Simulation summary

We ran PET-OMAD-S (machine-learned potential) on the cubic MgO(001) surface (No. 225) (8.5 Å thin film) and found that its surface energy is 1.0 J/m2. Experimentally, it has a surface energy of 1.2 J/m² ((001) face, extrapolated to 0 K, cleavage or contact angle).
We ran GGA-PBE on the cubic LaAu2Sn(110) surface (No. 225) (5.1 Å thin film) and found that its surface energy is 0.8 J/m2.
We ran DFT-LDA on the orthorhombic AgCuNiSn(100) surface (No. 31) (4.5 Å thin film) (remark: doubtful: it includes the strain energy of another functional's geometry) and found that its surface energy is 1.3 J/m2.
When the B2 NiAl(110) surface (No. 221) (6.1 Å thin film) is calculated with PET-OMat-S (machine-learned potential), the surface energy is 1.5 J/m2.
When the (101) surface of CuO (P42/mmc) (7.6 Å film) is calculated with r2SCAN+D3(BJ) (remark: doubtful: it includes the strain energy of another functional's geometry), the surface energy is 1.1 J/m2.
When the tetragonal HfPtBi(110) surface (No. 107) (4.8 Å thin film) is calculated with r2SCAN meta-GGA (remark: doubtful: it includes the strain energy of another functional's geometry), the surface energy is 1.1 J/m2.
We ran MACE-MPA-0 (machine-learned potential) on the rhombohedral Na2TaNbO6(11-20) surface (No. 148) (11.0 Å thin film) and found that its surface energy is 0.9 J/m2.
We ran EAM (force field) on the (010) surface of CoAg2Cu (C2/m) (4.0 Å film) and found that its surface energy is 1.4 J/m2.